Within DFT-r2SCAN, Ni4Rh4Ga (space group I4/mmm, #139) is found to have a volume-normalised absorption cross-section of a small spherical particle in water over 400–700 nm of 12 μm²/μm³ and a volume-normalised absorption cross-section of a small spherical particle in water over 700–1350 nm of 2.6 μm²/μm³.
Within DFT-r2SCAN, VPt6Sb (space group P4/mmm, #123) is found to have a volume-normalised absorption cross-section of a small spherical particle in water over 400–700 nm of 8.9 μm²/μm³ and a volume-normalised absorption cross-section of a small spherical particle in water over 700–1350 nm of 3.6 μm²/μm³.
BaPtGe2 (space group Cmcm, #63) was studied in DFT-r2SCAN, where its volume-normalised absorption cross-section of a small spherical particle in water over 400–700 nm equals 20 μm²/μm³ and its volume-normalised absorption cross-section of a small spherical particle in water over 700–1350 nm equals 8.3 μm²/μm³.
Within DFT-r2SCAN, MgMnPt2 (space group I4/mmm, #139) is found to have a volume-normalised absorption cross-section of a small spherical particle in water over 400–700 nm of 14 μm²/μm³ and a volume-normalised absorption cross-section of a small spherical particle in water over 700–1350 nm of 3.8 μm²/μm³.